Calculated properties

RPBE//r2SCAN+rVV10 gives the reaction Mg (adatom) + In (top layer) → Mg (top layer) + In (adatom) (incorporation of an adatom) on InAs(110) surface without adsorbates (1.57 nm² cell) (remark: not checked against measurements; includes a rearrangement of the surface) an incorporation energy (negative if favourable) of -0.49 eV.
TASK on r2SCAN+rVV10 geometries gives a short-circuited IrO₂(101)/P4mm-PbZr₀.₅Ti₀.₅O₃(001)/IrO₂(101) heterostructure with O-terminated IrO₂ at both interfaces (11 cation planes thick, ending in PbO, ordered alloy, rutile IrO2 strained to fit the film, single domain) (remark: not checked against measurements; the electrode is strained by up to 5.9%; an interface reacted) an out-of-plane electric field in the film (negative if it opposes the polarization) of -2.8 MV/cm.
PBEsol on HSE06 geometries predicts that interstitial H (charge +1; 1.8 Å into the amorphous Si3N4 from the interface at the metal face (0001) of Al0.25Ga0.75N; nearest its centre are H at 0.0 Å, N at 1.0 Å and H at 1.6 Å) in a stack of Si₃N₄ on polar-face Al₀.₂₅Ga₀.₇₅N (remark: atoms' shifts narrowly missed their lab check; one small model of the interface; includes a wider rearrangement of the stack; a bond of the stack has broken) has an initial-state N 1s binding-energy shift caused by the defect (one atom 2.8 Å from the defect's centre) of 0.07 eV, an initial-state N 1s binding-energy shift caused by the defect (one atom 3.0 Å from the defect's centre) of 0.21 eV, an initial-state Si 2p binding-energy shift caused by the defect (one atom 3.1 Å from the defect's centre) of 0.21 eV, an initial-state N 1s binding-energy shift caused by the defect (one atom 3.2 Å from the defect's centre) of 0.22 eV, an initial-state Si 2p binding-energy shift caused by the defect (one atom 3.3 Å from the defect's centre) of 0.46 eV and an initial-state N 1s binding-energy shift caused by the defect (one atom 3.3 Å from the defect's centre) of 0.47 eV.
HISS predicts that H in an interstitial position paired with Y substituting for Hf (Hᵢ–Y_Hf) in monoclinic HfO₂ in P2₁/c, No. 14 (net spin 1 μB at charge -1 and 0 μB at charge -2, in a metastable form at charge -1) (remark: one charge is never the lowest (negative U); the pair isn't bound at some charges) has a mass-weighted displacement ΔQ between the charge states (-1/-2) of 4.00 amu^½ Å and a largest displacement of an atom between the charge states (-1/-2) of 0.55 Å.
LAK on r2SCAN geometries gives a Zn atom (bonded to 4 O; 3.77 Å from the defect) at interstitial H (charge -1; as a hydroxyl; nearest metals Zn at 2.3 Å, Zn at 2.5 Å, Zn at 2.7 Å, In at 2.7 Å and In at 2.7 Å) in amorphous InZnO_x (In/Zn = 1/3) (remark: such values missed their lab check; a learned potential made the glass; it may ionize in a larger cell; metals trap two of the electrons, and in HSE06 such forms are almost never as stable as charge +1) a quadrupole coupling C_Q of ⁶⁷Zn of 16.1 MHz.
DFT (r2SCAN) gives dissolved W in ZrC in Fm-3m (rich limits set by the pure elements or spontaneous vacancies, ignoring other compounds) (remark: this method missed its lab check; this route is in doubt) an equilibrium activation energy of diffusion by Zr vacancies, from its most stable site (Zr-rich) of 12.54 eV and an equilibrium activation energy of diffusion by Zr vacancies, from its most stable site (C-rich) of 11.39 eV.
ωB97M-V/C-PCM//B3LYP-D4 predicts that the aqueous cleavage of the Si-O bond of Si-OH at a bridgehead of the cage Si(OSiH2O)3SiH (a cluster model of SiO2) by water (helped by H3PO4) (3 further explicit waters, etchant at 1 mol/L, associative path) (remark: this method missed its lab check) has a Gibbs energy barrier at 25 °C (largest rise from the reactants or any minimum reached first) of 81.2 kJ/mol and a log10 of the Eyring rate per bond in s⁻¹ (25 °C, 1 mol/L of etchant) of -1.4.
rev-vdW-DF2 gives the band of the Mo-N stretch of N bonded to two C and Mo (mixed with the skeletal bend at Mo bonded to three N and Si; symmetric N-C stretch of CH3 bonded to N; one mode per cell) at the reacting site after the step Si-H* + Mo(NtBu)2(NMe2)2 → Si-Mo(NtBu)2(NMe2)* + HNMe2 on (2×1)-reconstructed Si(100) surface with each dimer atom capped by a single H (1.2 nm² cell) (remark: not checked against measurements; the product may have lower forms) an infrared intensity (per cell, field normal to the surface) of 0.1 km/mol.
DFT (LDA) predicts that perovskite SrTiO3 with 1 Nd for Sr and 1 Al for Ti in 8 formula units (one quasi-random cell, stress-free, space group P1, pseudocubic axes a ≤ b ≤ c) (remark: not checked against measurements; the cell is polar, so this may be a frozen ferroelectric's response; omits the quantum motion that keeps real SrTiO3 non-polar; includes local shifts around the defects) has an ionic polarization from formal charges of 3.8 μC/cm².
hybrid DFT (HSE06) predicts that Ge substituting for Zr paired with C substituting for O (Ge_Zr–C_O) in monoclinic ZrO₂ in P2₁/c, No. 14 (in its lowest form at each charge) (remark: its two charges lie on unlike sites or axes; not checked against measurements) has a transition level above the valence band top at a hydrostatic volume change of -1.5% (+2/-2) of 3.340 eV, a transition level above the valence band top at a hydrostatic volume change of +1.5% (+2/-2) of 3.350 eV, a transition level above the valence band top at -2% biaxial strain in the (001) plane (+2/-2) of 3.480 eV, a transition level above the valence band top at +2% biaxial strain in the (001) plane (+2/-2) of 3.293 eV, a transition level above the valence band top at -1% strain under uniaxial stress along [100] (+2/-2) of 3.396 eV and a transition level above the valence band top at +1% strain under uniaxial stress along [100] (+2/-2) of 3.280 eV.
r2SCAN+rVV10 gives the reaction Si-C + HBr → Si-Br + H-C of one molecule with one Si-C bond in non-crystalline silicon oxycarbide containing 9 atom % C but no H (simulation cell Si₄₂C₁₀O₆₄) (at one 1.97 Å bond picked for a low transition state, with the attacked Si bonded to 2 O and 2 C, and the leaving C to 4 Si at angles of 84°, 104° and 129° to the bond) (remark: the glass is a bond-switching model) a zero-point correction to the energy of the molecule beside the bond before it reacts (relative to the free gas and the empty glass) of 0.05 eV, a zero-point correction to the transition-state energy (relative to the free gas and the empty glass) of 0.00 eV and a zero-point correction to the reaction energy (from the free gas and the empty glass) of 0.15 eV.
r2SCAN ΔSCF on r2SCAN+rVV10 geometries predicts that an O atom (in C2H5O2; bonded to C, and to Si of the surface) of reacted acetic acid (turned into C2H5O2 (with H from the slab, on Si)) on α-cristobalite SiO₂(101) bearing 4.9 Si-H bonds per nm² (coverage 0.61 per nm²) (remark: its lab check passed, but had no case like this; other products may be lower) has a core-level O 1s binding energy (from the vacuum level of the adsorbate-free surface, calibrated to one measured line) of 537.59 eV, a core-level O 1s binding-energy shift (relative to the substrate's own line) of -0.14 eV, an initial-state part of the O 1s shift (relative to the substrate's own line) of -0.11 eV and a final-state (screening) part of the O 1s shift (relative to the substrate's own line) of -0.03 eV.
r2SCAN-D4//ωB97X-D3(BJ) predicts that the gas-phase dissociative ionization e⁻ + Pt(vtms)(CO)2 → Pt(CO)2⁺ + SiMe3(vinyl) + 2 e⁻ (vtms: vinyltrimethylsilane) (remark: not checked against measurements) has a thermochemical threshold energy at 0 K of 10.73 eV.
LAK on r2SCAN geometries predicts that an O atom (bonded to 4 Zn; 3.22 Å from the defect) at an O vacancy holding one H (charge +1; as H on metal; the missing O was bonded to 1 Ga and 3 Zn; nearest metals Zn at 1.8 Å, Zn at 1.9 Å, Zn at 2.8 Å, Ga at 3.0 Å and Zn at 3.2 Å) in amorphous GaZnO_x (Ga/Zn = 1/2) (remark: such values missed their lab check; a learned potential made the glass; includes a lasting rearrangement of the glass) has a quadrupole coupling C_Q of ¹⁷O of 2.51 MHz.
r2SCAN molecular dynamics predicts that the recoil ejection of Al from the surface of pristine Al(111) after an uptake of 10.9 O atoms nm⁻² (kick along the outward normal to the Al atom, which has 9 Al-Al and 3 Al-O bonds to the surface and lies 0.68 Å below the highest atom, 0.83 nm² cell at 0 K, one trajectory after a recoil of 9.519 eV) has a rise of the Al (at 55.05 fs) of 3.57 Å, a rise of the Al (at 66.6 fs) of 4.01 Å, a rise of the Al (at 83.52 fs) of 4.53 Å and a rise of the Al (at 104.52 fs) of 5.07 Å.
PBEsol ΔSCF on r2SCAN+rVV10 geometries predicts that a surface F atom (bonded to Al; level with the adsorbate-free surface's top heavy atom; one of 3 alike) beside intact adsorbed MeOH on AlN(0001), with three F for every four top Al atoms (coverage 1.00 per nm²) (remark: its lab check passed, but had no case like this; the slab has an unscreened polarization field; the slab's own field lowers the top's lines by roughly 0.55 eV against the substrate's; a bond of the surface opens) has a core-level F 1s binding energy (from the vacuum level of the adsorbate-free surface, calibrated to one measured line) of 690.55 eV.
r2SCAN ΔSCF predicts that O in an interstitial position paired with Sc substituting for Si (Oᵢ–Sc_Si) in 4H-SiC (4H polytype, charge -1, on the Si site with 4 C at 1.88 to 1.89 Å and the C site with 4 Si at 1.89 Å, atom: O with 1 C at 1.41 Å, 1 Si at 1.61 Å and 1 Sc at 2.00 Å, part of the defect) (remark: such values missed their lab check) has a core-level O 1s binding-energy shift (relative to O on C's site at charge +2) of -2.50 eV, an initial-state part of the O 1s shift (relative to O on C's site at charge +2) of -3.39 eV and a final-state (screening) part of the O 1s shift (relative to O on C's site at charge +2) of 0.89 eV.
DFT-PBEsol gives CuZn in Pm3̄m, No. 221 (in tension along [111], other stresses relaxed) (remark: the same calculation in r2SCAN missed its lab check; in r2SCAN an instability sets in before the peak) an ideal tensile strength (first peak of the true stress) of 16.0 GPa.
r2SCAN+rVV10//rev-vdW-DF2 predicts that AlH(CH₃)₂* → Al(CH₃)₂* + H* on F-precovered, Al-terminated Al₃Ti(110) (15.0 F/nm²) (1.4 nm² cell) (remark: the same calculation in rev-vdW-DF2 missed its lab check on clean surfaces' barriers; the surface itself rearranges; the layer has a lower arrangement that the search missed; the saddle has no imaginary mode on a rigid slab; may include a further rebuilding of the surface) has a reverse activation barrier from the separately adsorbed products of 1.75 eV.
DFT (r2SCAN) gives an O atom (bonded to 2 Ga and 1 Zn; 3.18 Å from the defect) at an O vacancy holding one H (charge +1; as H on metal; the missing O was bonded to 3 Ga; nearest metals Ga at 1.6 Å, Ga at 1.9 Å, Ga at 3.0 Å, Ga at 3.2 Å and Ga at 3.6 Å) in amorphous GaZnO_x (Ga/Zn = 5/1) (remark: not checked against measurements; a learned potential made the glass; includes a lasting rearrangement of the glass; without the cell's charged background, about 0.2 eV higher per unit of positive charge; with the core hole its sign may differ) an initial-state O 1s binding-energy shift (relative to its element's mean in the defect-free film) of -0.08 eV and an initial-state O 1s binding-energy shift (relative to the same atom without the defect) of 0.22 eV.
DFT (r2SCAN) gives polar o-ZrO₂ with 6.25% of the cations replaced by Sn ((001) film at 0% biaxial strain, one quasi-random Zr30Sn2O64 cell) (remark: not checked against measurements) a computed band gap (counting any defect levels) of 4.21 eV.
HSE06 (relaxed in HSE06) predicts that an O vacancy holding one H in amorphous In-Sn oxide (In:Sn = 5:1) (mean over sites) (remark: a learned potential made the glass; not checked against measurements; leaves out levels buried in the valence band, so may be too shallow; some of its traps are shallow in r2SCAN, and may ionise in a larger cell) has a filled Kohn-Sham defect level relative to the conduction band minimum (charge -1) of -0.66 eV.
r2SCAN+rVV10 predicts that a shorted capacitor of polar (Pca21) ZrO2 (001) between Ti-ended TiN(111) electrodes (8 cation planes thick, rock-salt TiN strained to fit the film, abrupt single-domain model, polarization counted from cubic fluorite, with 1/2 O added for each outermost cation at its top interface, polarized toward the top interface, at the interface that the polarization points away from) (remark: not checked against measurements) has an areal density of contacts from the film's O to the electrode's Ti of 22.5 per nm², a shortest length of contacts from the film's O to the electrode's Ti of 2.08 Å, a mean length of contacts from the film's O to the electrode's Ti of 2.15 Å, an areal density of contacts from the film's Zr to the electrode's Ti of 26.3 per nm², a shortest length of contacts from the film's Zr to the electrode's Ti of 2.92 Å and a mean length of contacts from the film's Zr to the electrode's Ti of 3.45 Å.
PBE0-D3(BJ) on r2SCAN+rVV10 geometries predicts that the reaction Si-C + H2S → Si-SH + H-C of one molecule with one Si-C bond in a-SiC:H with 42 at.% H (modeled as Si₄₀C₄₄H₆₀) (at one 1.9 Å bond picked as typical, with the attacked Si bonded to 4 C, and the leaving C to 2 H and 2 Si at angles of 106°, 108° and 109° to the bond) (remark: the same calculation in r2SCAN+rVV10 missed its lab check on reaction energies; the glass is a bond-switching model) has a reaction energy (from the free gas and the empty glass, negative if favourable) of 2.04 eV.